Calculated properties

When LiIn3GaP3TeS (Imm2) is calculated with r2SCAN+rVV10, the rigidity modulus is 25 GPa and the Young's modulus of elasticity is 65 GPa.
When ordered Li2Mg0.75Cd0.25SiTe4 (P-4) is calculated with r2SCAN, the rigidity modulus is 12 GPa and the Young's modulus of elasticity is 31 GPa.
When Sc2N4S (Fd-3m) is calculated with r2SCAN, the rigidity modulus is 135 GPa and the Young's modulus of elasticity is 338 GPa.
We ran r2SCAN on ZnAl3SiAs5 (R3m) and found that its rigidity modulus is 39 GPa and its Young's modulus of elasticity is 98 GPa.
We ran r2SCAN on Mg2Hf6CN7 (Fm-3m) and found that its rigidity modulus is 195 GPa and its Young's modulus of elasticity is 465 GPa.
We ran r2SCAN on Co3Ni4CuSi16 (R-3m) and found that its rigidity modulus is 83 GPa and its Young's modulus of elasticity is 215 GPa.
When ordered NbSe0.5S0.5 (P-6m2) is calculated with r2SCAN, the rigidity modulus is 94 GPa and the Young's modulus of elasticity is 239 GPa.
When Sr9O7 (P-6m2) is calculated with r2SCAN+rVV10, the rigidity modulus is 21 GPa and the Young's modulus of elasticity is 56 GPa.
When BaAl2O4 (P6_322) is calculated with r2SCAN+rVV10, the rigidity modulus is 44 GPa and the Young's modulus of elasticity is 114 GPa.
We ran r2SCAN on Ag3Zn5Al3 (P3m1) and found that its rigidity modulus is 29 GPa and its Young's modulus of elasticity is 78 GPa.
When LuCu (Cmcm) is calculated with r2SCAN+rVV10, the rigidity modulus is 21 GPa and the Young's modulus of elasticity is 57 GPa.
We ran r2SCAN on Ba2Ag3InSn4 (P-4m2) and found that its rigidity modulus is 17 GPa and its Young's modulus of elasticity is 47 GPa.